DFT results

Formula; Symmetry; Case; Method; Remark; Result
interstitial O near the a-Al2O3/a-InGa3Zn2O8 interface; -; in a-Al2O3 0.2 Å from interface 1, nearest neighbours 1 Ga + 1 O when q = +1, 2 Ga + 1 Zn when q = -2; HISS; "one site in one model; the same calculation in HSE06 missed its lab check"; Et − Ev (+1/0), a-InGa3Zn2O8 2.29 eV
cubic HfC; Fm-3m; vacancy-mediated manganese diffusion, C-substitutional, in a pair with V_C, rich limits at Δμi = 0 or zero vacancy formation energy, whichever is reached first, without other compounds; optB86b-vdW on r²SCAN geometries; "the same calculation in r2SCAN missed its lab check; diffusion in real samples may be far faster"; "Hf-rich activation energy for diffusion via equilibrium vacancies 2.21 eV; C-rich activation energy for diffusion via equilibrium vacancies 3.62 eV"
initially bare cubic TaN(100), after replacing 5.2 N per nm² by 2 O each; -; removal of one surface atom as Ta(g), A = 0.77 nm² per surface cell; RPBE//r²SCAN+rVV10; "not checked against measurements; a rebuilt layer, which a real surface needn't reach; an upper bound; r2SCAN+rVV10's magnetism here may be an artefact; the slab may be too thin; the starting surface has a lower form"; energy required for removal at the least strongly held site found, any ligands being taken from the surface 10.31 eV
sphalerite-type AlN with Ca and Sn occupying 16.7% and 16.7% of the cation sublattice, respectively; -; fully relaxed Al32Ca8Sn8N48 supercell, one special quasi-random structure; r²SCAN+rVV10; -; V per cation 24.26 Å³